DFT results

## LaRhSi2 (space group #11)
r²SCAN results
shortest interatomic distance: 2.366 Å

## Na2Cu2ZrS4 (space group #12)
HSE06 results
shortest interatomic distance: 2.288 Å